1. SnSiO4 in C2, -1.5% uniaxial strain along [010]: GGA-PBEsol distance from tin to the furthest atom in its first coordination sphere 1.945 Å, mean lateral strain ε_lat 0.486 %
2. ZrTa₆C₇ in R-3m, #166, uniaxially strained by -1% along [0001]: PET-OMAD-S (machine-learned potential) volume 11.1 A^3/atom
3. Sr₃Fe₂O₅ in Immm, #71: PBE+U ΔE_f -2.46 eV atom⁻¹
4. MoSb in P-6m2: PBE+SOC calculated band gap E_g 0.00 eV
5. antifluorite K₂ReBr₆: revTPSS (remark: not the ground state) net magnetization 0.33 μB/atom
6. half-Heusler ScNiSb in F-43m: PET-OMAD-S (machine-learned potential) bulk modulus K 108 GPa
7. AgBiO₂ in C2/m, #12, uniaxially strained by -1.2% along [001]: PET-OMat-S (machine-learned potential) E_strained − E_unstrained 0.543 meV atom⁻¹, uniaxial normal stress (compression negative) -0.729 GPa
8. GeS, sheet: HSE06@PBE CBM depth below vacuum 3.08 eV